Simulation summary

According to LAK, ReRu (space group No. 221) has a calculated band gap of 0.00 eV.